CaCrO3 (Pnma, orthorhombic); r2SCAN+U; volume: 10 Å³/atom